Calculated properties

compound  system  functional  remark  dopant segregation energy (mid-film reference, negative when segregation is favored) [eV per La]
unsupported (101) nanosheet comprising 6 cationic layers of t-HfO2 (P42/nmc)  indexed on a 3.6 × 3.6 × 5.2 Å cell, bare, doped with 1 La for Hf and 1 F for O per 45 Å² cell, dopants in the second cation layer  r²SCAN on r²SCAN+rVV10 geometries  the same calculation in r2SCAN+rVV10 missed its lab check; the doped film is only metastable; the doped film is only metastable with the dopants in the middle  -0.530
isolated slab with 6 metal-atom layers built from bulk ferroelectric Pca21 Hf0.5Zr0.5O2 in the (100) orientation  polar axis c, Hf and Zr in alternate planes, 1×2 cell, bare, doped with 1 La for Hf and 1 interstitial H per 51 Å² cell, dopants in the outermost cation layer at the face with the lower vacuum level before doping  one-shot HSE06 on r²SCAN+rVV10 orbitals and geometries  the same calculation in r2SCAN+rVV10 missed its lab check; the doped film is only metastable  -2.483